{"formula": "YNiRu2Ga4", "sg": "R-3m", "xc": "r2SCAN", "minimum Ni–Ga interatomic distance [Å]": 2.47, "minimum Ru–Ga interatomic distance [Å]": 2.54, "minimum Y–Ga interatomic distance [Å]": 2.97}
{"formula": "orthorhombic C4H9Br2NO2", "sg": "P212121, #19", "xc": "r2SCAN+rVV10", "N 2p orbital occupancy per atom": 3.9, "mean energy of the filled nitrogen 2p states measured from the valence band edge [eV]": -7.42, "Br 4p orbital occupancy per atom": 5.4, "mean energy of the filled bromine 4p states measured from the valence band edge [eV]": -0.72}
{"formula": "monoclinic Ag5Au5Al2", "sg": "C2/m, #12", "xc": "r2SCAN", "Ag 4d orbital occupancy per atom": 9.8, "centre of gravity of the occupied Ag 4d states with respect to the Fermi energy [eV]": -4.82, "Au 5d orbital occupancy per atom": 9.7, "centre of gravity of the occupied Au 5d states with respect to the Fermi energy [eV]": -4.92, "Al 3p orbital occupancy per atom": 2.5, "centre of gravity of the occupied Al 3p states with respect to the Fermi energy [eV]": -4.27}
{"formula": "triclinic Co2Fe3Sb(PO4)6", "sg": "P1, #1", "xc": "r2SCAN+U shifted to the HSE06 gap", "direct-transition absorption onset at α = 1 × 10⁴ cm⁻¹ [eV]": 3.93, "calculated optical absorption onset relative to Eg [eV]": 0.12, "direct-transition absorption onset at α = 10 × 10⁴ cm⁻¹ [eV]": 4.21, "589 nm absorption coefficient due to k-conserving transitions [per μm]": 0.00, "η_max of an ideal 0.5 μm thick solar cell (direct transitions only) [%]": 0.1}
{"formula": "cubic ScNbRh6", "sg": "Fm-3m, #225", "xc": "r2SCAN", "average atomic basin volume of scandium from Bader analysis [Å³]": 9.1, "average atomic basin volume of niobium from Bader analysis [Å³]": 12.2, "average atomic basin volume of rhodium from Bader analysis [Å³]": 15.9}
{"formula": "trigonal CuMgSe2", "sg": "P3m1, #156", "xc": "r2SCAN", "enthalpy of formation [eV atom⁻¹]": -0.72}
{"formula": "cubic NiPdAuZn", "sg": "F-43m, #216", "xc": "r2SCAN", "real relative permittivity (n² − k²) at 633 nm": -0.97, "imaginary relative permittivity (2nk) at 633 nm": 16}
{"formula": "triclinic Ga27As26N", "sg": "P1, #1", "xc": "r2SCAN", "electron density-of-states effective mass [m₀]": 0.056, "effective density of states in the conduction band at 300 K [cm⁻³]": 3.3e+17, "gap to the next-higher conduction band [eV]": 1.14, "mh* [m₀]": 0.44, "hole density-of-states effective mass [m₀]": 1.1, "valence-band effective DOS at 300 K [cm⁻³]": 2.8e+19}
{"formula": "hexagonal Ba5Al5Ge", "sg": "P-6m2, #187", "xc": "r2SCAN", "unscreened free-electron (Drude) plasma energy [eV]": 2.18, "minimum unscreened plasma energy over polarizations [eV]": 1.95, "lowest plasmon energy ħω_pl [eV]": 9.74, "solar-weighted absorptance of an optically thick sample [%]": 49, "T_lum (film thickness 10 nm) [%]": 27, "spectral width of the hyperbolic regime [eV]": 0.00}
{"formula": "orthorhombic Mg5Rh6Te", "sg": "Cmmm, #65", "xc": "r2SCAN", "resistivity–mean free path product along the worst axis [×10⁻¹⁶ Ω m²]": 22.0}
{"formula": "orthorhombic ScNbNi2Sn2", "sg": "Pmn21, #31", "xc": "r2SCAN", "electron effective mass me* along the c direction [m₀]": 0.53, "effective electron mass in the a direction [m₀]": 0.86, "effective electron mass in the b direction [m₀]": 1.4}
{"formula": "cubic CaScAgSn", "sg": "F-43m, #216", "xc": "r2SCAN", "enthalpy of formation [eV atom⁻¹]": -0.49}